Q: What does LAK on r²SCAN geometries give for a Zn atom (bonded to 5 O; 3.00 Å from the defect) at an O vacancy holding one H (charge -1; as H on metal; the missing O was bonded to 1 In and 3 Zn; nearest metals In at 1.4 Å, Zn at 2.2 Å, Zn at 2.4 Å, Zn at 3.0 Å and In at 3.2 Å) in non-crystalline InGaZnO4 (remark: such values missed their lab check; a learned potential made the glass; metals trap two of the electrons, and in HSE06 such forms are almost never as stable as charge +1; includes a lasting rearrangement of the glass)?
A: The electric quadrupole interaction constant C_Q(⁶⁷Zn) is 36.5 MHz.